Calculated properties

[DFT (r2SCAN)] CaHgO₂ in R-3m: ε_elec from r2SCAN = 3.96